- thallium(I) orthovanadate (#44): r2SCAN+rVV10 electron band mass 0.86 mₑ